Simulation summary

Mg2PtAl (P63/mmc), (0001) surface, 12.9 Å film
functional: DFT (r2SCAN)
remark: doubtful
vacuum work function: 3.05 eV

auricupride (AuCu3), Pt_Cu defect, substituted fraction x = 1/24
functional: hybrid DFT (HSE06)
substitutional energy: -0.38 eV

rhombohedral BaSrPBr (R3m), (11-20) surface plane, 9.0 Å thick layer
functional: hybrid DFT (HSE06)
valence band maximum below the vacuum level: 3.57 eV

monoclinic YSc4Al2N7 (C2/m), Y_Sc× defect (site 1 of 2), 42 atoms per supercell
functional: HLE17
computed largest energy gap near the Fermi level: 0.938 eV
computed E_LUMO − E_HOMO: 0.938 eV

rhombohedral In3GaTe4 (R-3m), (11-20) surface plane, 6.4 Å thick layer
functional: DFT (r2SCAN)
DOS near EF (about ±0.2 eV): 0.175 states/eV per atom

cubic NbW3 (Fm-3m), Nb_W× defect (next to 4 Nb and 4 W), 32 atoms per supercell
functional: DFT (PBEsol)
DOS near EF (about ±0.4 eV): 0.434 states/eV per atom

tetragonal Zn2GaPN4 (I-4)
functional: DFT (r2SCAN)
B0: 200 GPa

Ca, (0001) film, about 13 Å thick, with Sr for the outermost Ca
functional: DFT (PBEsol)
vacuum work function: 2.99 eV